crystal; space group; system; theory; result
NiBi2PtO6; R3; -; DFT-r2SCAN; "computed largest energy gap near the Fermi level 1.393 eV; computed ε(lowest unoccupied) − ε(highest occupied) 1.393 eV"
LiCuIn2S4; I-4; -; B3LYP; "computed largest energy gap near the Fermi level 2.295 eV; computed ε(lowest unoccupied) − ε(highest occupied) 2.295 eV"
GaBP2; Pmc21; neutral Ga_i, 32-atom cell; DFT-HSE06; "computed largest energy gap near the Fermi level 0.496 eV; computed ε(lowest unoccupied) − ε(highest occupied) 0.496 eV; total spin magnetic moment of the cell 1 Bohr magnetons; highest spin moment of any atom 0.099 Bohr magnetons"
Pb7S4Se3; C2/m; -; DFT-HSE06; "computed largest energy gap near the Fermi level 0.775 eV; computed ε(lowest unoccupied) − ε(highest occupied) 0.775 eV"